1. 4H-CSi, fluorine atom occupying a carbon lattice site, on the 2b site with 4 Si neighbours at a mean 1.88 Å: DD-RSH-CAM (+/0) defect level above the top of the valence band 2.84 eV, (+/0) defect level below the bottom of the conduction band 0.49 eV, (0/-) defect level above the top of the valence band 3.10 eV, (0/-) defect level below the bottom of the conduction band 0.24 eV
2. ZrO2 in P42/nmc, H on O's site: DD-RSH-CAM (remark: the carriers may be the host's own; this method missed its lab check) (3+/+) defect level above the top of the valence band 3.98 eV, (3+/+) defect level below the bottom of the conduction band 2.68 eV, (+/-) defect level above the top of the valence band 5.74 eV, (+/-) defect level below the bottom of the conduction band 0.93 eV
3. 2H-Se2W, rhodium atom occupying a tungsten lattice site: DFT-HSE06 (remark: less sure for a partly filled d or f shell) (+/0) defect level above the top of the valence band 0.49 eV, (+/0) defect level below the bottom of the conduction band 1.03 eV, (0/-) defect level above the top of the valence band 0.78 eV, (0/-) defect level below the bottom of the conduction band 0.73 eV
4. 2H-S2W in P6_3/mmc, manganese atom occupying a tungsten lattice site: DFT-HSE06 (remark: less sure for a partly filled d or f shell; a charge may not be stable; this method missed its lab check) (+/0) defect level above the top of the valence band 0.01 eV, (+/0) defect level below the bottom of the conduction band 1.58 eV
5. polar orthorhombic HfO2 in Pca2_1, argon interstitial: DD-RSH-CAM (remark: the carriers may be the host's own; a lower state may be missing; this method missed its lab check) (0/2-) defect level above the top of the valence band 5.79 eV, (0/2-) defect level below the bottom of the conduction band 1.31 eV
6. wurtzite GaN, lead atom occupying a gallium lattice site, net spin 0 μB at charge +1 and 1 μB at charge 0: DFT-r2SCAN (remark: this method missed its lab check) (+/0) defect level above the top of the valence band 2.05 eV, (+/0) defect level below the bottom of the conduction band 0.32 eV
7. 3R-MoS2, zinc atom occupying a molybdenum lattice site: DD-RSH-CAM (0/-) defect level above the top of the valence band 0.18 eV, (0/-) defect level below the bottom of the conduction band 1.20 eV, (-/2-) defect level above the top of the valence band 0.87 eV, (-/2-) defect level below the bottom of the conduction band 0.52 eV
8. ordered Hf0.5Zr0.5O2 in P-1, arsenic interstitial, an ordered alloy: G₀W₀@r2SCAN + r2SCAN relaxation energies (remark: a lower state may be missing; an unsure finite-size correction; the host's gap may be too narrow; not converged with the cell's size; not checked against measurements) (5+/3+) defect level above the top of the valence band 1.13 eV